Simulation summary

bare W(100), one impact of a neutral 15 eV He atom, incident along the normal, on a line that passes 1.45 Å from W at the top and 1.70 Å from W at the top, slab at 0 K by r2SCAN molecular dynamics (remark: one trajectory, not a mean) -> maximum penetration depth of He below the topmost surface atom (negative if above it) 0.54 Å, r_min(projectile–W) over the trajectory 1.20 Å, max. recoil KE of any W slab atom 1.18 eV